First-principles data

interstitial C at the asymmetric 35.4° grain boundary (1 -4 1)/(-11 -4 5) (Σ27) in bcc W, site ranked 70 of 77 from the most stable by a learned potential, 0.78 solute atoms per nm²; LAK + Landauer transport (remark: the same calculation in r2SCAN missed its lab check on pure metals' clean boundaries); specific resistance added to the clean boundary's 0.056 fΩ m²; specific resistance 1.71 fΩ m²; mean electron reflection probability (incident from the (1 -4 1) grain) 57.0 %; mean electron reflection probability (incident from the (-11 -4 5) grain) 55.4 %; Landauer conductance per area 0.3282 ×10¹⁵ S/m²